formula	symmetry	case	theory	remark	result
Co2NbSi2	I4/mmm	-	HSE12s	-	minimum optical phonon frequency ω_min at the Γ point (imaginary modes negative) 151.3 cm^-1
hexagonal CoRu2	P-62m, #189	-	r2SCAN meta-GGA	-	DOS near EF (about ±0.2 eV) 1.164 states/eV per atom; polarization-averaged intraband plasma energy 4.635 eV; c-axis Drude plasma frequency 5.441 eV; directionally averaged resistivity–mean free path product 8.442 10⁻¹⁶ Ω m²; ρ0λ within the basal plane 10.57 10⁻¹⁶ Ω m²; c-axis resistivity–mean free path product 6.016 10⁻¹⁶ Ω m²
monoclinic LiBaBSe3	C2/m, #12	at 6 GPa	MACE-MPA-0 (machine-learned potential)	without LO-TO splitting	ω_max(Γ) 715 cm^-1
hexagonal TaLaSi3	P6_3/mmc, #194	-	DFT (PBEsol)	-	incompressibility 129 GPa
rhombohedral Zn2Hg2CdSe5	R3m, #160	-	HSE06 hybrid DFT	-	CBM effective mass 0.07 m0
trigonal MoTi5N6	P-3m1, #164	-	DFT (PBEsol)	-	DOS near EF (about ±0.4 eV) 0.464 states/eV per atom; polycrystalline shear modulus in the Voigt-Reuss-Hill approximation 186.4 GPa; Hill-averaged Young's modulus 466.1 GPa; stiffness matrix element C11 547.8 GPa; stiffness matrix element C12 164.8 GPa; stiffness matrix element C13 216.2 GPa
orthorhombic GaAuV4	Cmmm, #65	-	DFT-LDA	doubtful: it includes the strain energy of another functional's geometry	formation enthalpy -0.1 eV/atom
tetragonal Zn3Cu2Ni	P4/mmm, #123	-	r2SCAN meta-GGA	-	formation enthalpy -0.1 eV/atom